First-principles data

Task: estimate the DFT (r2SCAN) result for the (201) facet of Y3CuTe5 [Cm] (remark: may be polar).
Answer: surface energy 0.38 J/m2

Task: estimate the DFT (r2SCAN) result for the (110) surface of Ti3MnFe2N [F-43m].
Answer: surface energy 2.41 J/m2

Q: What does r2SCAN+rVV10 give for the (110) facet of Fr2SrCdAt6 [I4/m]?
A: The surface energy is 0.20 J/m2.

Q: What does DFT (r2SCAN) give for the (100) facet of Bi2ZnO6 [P4_2/mnm]?
A: The surface energy is 0.92 J/m2.

Task: estimate the r2SCAN+U result for the (310) facet of hollandite-type manganese(IV) oxide (remark: may be polar).
Answer: surface energy 1.20 J/m2

Task: estimate the DFT (r2SCAN) result for the (110) facet of Cs2Cu2TiTe4 [C222].
Answer: surface energy 0.34 J/m2

Q: What does DFT (r2SCAN) give for the (110) facet of Rb2SiP2 [Ibam]?
A: The surface energy is 0.21 J/m2.

Q: What does DFT (r2SCAN) give for the (103) facet of NaBa3Sc2InAs2O5 [I-4m2] (remark: may be polar)?
A: The surface energy is 0.77 J/m2.